According to MACE-MPA-0 (machine-learned potential), BaAl2PbSi (space group P3m1) has a volume per atom of 27.7 A^3/atom.